DFT results

| compound | symmetry | case | method | remark | formation energy E$_{f}$ [eV] |
|---|---|---|---|---|---|
| AuCu3-type YIn$_{3}$ | Pm$\bar{3}$m | neutral yttrium antisite on the indium site (Y$_\text{In}$), In-rich environment, 32 atoms per supercell | r2SCAN meta-GGA | doubtful | 2.26 |
| ruthenium metal (Ru) | - | neutral carbon interstitial (C$_\text{i}$), 36-atom supercell, elemental reference states | SevenNet-l3i5 (machine-learned potential) | - | 1.51 |
| SnGe7 | P3m1 | neutral Ge vacancy (site 6 of 7), 32-atom cell, Sn-rich | DFT-LDA | doubtful: it includes the strain energy of another functional's geometry | 2.43 |
| ordered Mg$_{0.6}$Zn$_{0.4}$O | R$\bar{3}$m | neutral magnesium antisite on the zinc site (Mg$_\text{Zn}$), 40-atom supercell, elemental reference states | DFT (PBEsol) | - | -2.86 |
| Ti2SiGeO8 | Immm | neutral O vacancy (next to 1 Ge, 1 Si and 1 Ti), 36-atom cell, from the pure elements | r2SCAN+rVV10 | doubtful: it includes the strain energy of another functional's geometry | 4.92 |
| Sn$_{2}$SiGe$_{3}$ | P3m1 | neutral missing germanium atom (V$_\text{Ge}$) (next to 1 Ge and 3 Sn), 24-atom supercell, elemental reference states | DFT (PBEsol) | - | 1.59 |
| germanium(IV) nitride (Ge$_{3}$N$_{4}$) | I$\bar{4}$3d | neutral germanium self-interstitial (Ge$_\text{i}$), Ge-rich environment, 28 atoms per supercell | MACE-MPA-0 (machine-learned potential) | - | 6.93 |
| ScTaInC | P$\bar{6}$m2 | neutral missing tantalum atom (V$_\text{Ta}$), 32-atom supercell, elemental reference states | DFT (PBEsol) | - | 4.98 |
| fergusonite yttrium niobate | - | neutral missing yttrium atom (V$_\text{Y}$), 24-atom supercell, elemental reference states | DFT (PBEsol) | - | 14.89 |
| ordered Sn$_{0.25}$Si$_{0.25}$Ge$_{0.5}$ | R3m | neutral germanium antisite on the silicon site (Ge$_\text{Si}$) (site 2 of 2), 32-atom supercell, elemental reference states | PET-OMat-S (machine-learned potential) | - | -0.17 |
| zinc chromite (ZnCr$_{2}$O$_{4}$) | I4$_{1}$/amd | neutral missing chromium atom (V$_\text{Cr}$), 28-atom supercell, elemental reference states | DFT (PBE) | - | 4.06 |
| RbMnSb | P4/nmm | neutral Rb vacancy, under -1.5% of biaxial strain in the (001) plane (on the ordered crystal's own axes), 24-atom cell, from the pure elements | r2SCAN+rVV10 | doubtful: it includes the strain energy of another functional's geometry | 1.40 |